{"compound": "Zn3S2Se", "space_group": "P3m1, no. 156", "system": "under an applied pressure of 6 GPa", "method": "PW91", "theoretical lowest direct band-gap energy E_dir [eV]": 1.702}
{"compound": "SnO", "system": "sheet, +3% uniaxial strain along the shortest lattice vector", "method": "PBEsol", "theoretical lowest direct band-gap energy E_dir [eV]": 3.215}
{"compound": "Au6GaAlF12", "space_group": "R-3m, no. 166", "method": "HSE06@PBE", "theoretical lowest direct band-gap energy E_dir [eV]": 1.060}
{"compound": "ZnSiN2", "space_group": "P3m1, no. 156", "system": "+1% [0001] uniaxial strain, lateral dimensions fixed", "method": "WC", "theoretical lowest direct band-gap energy E_dir [eV]": 0.644}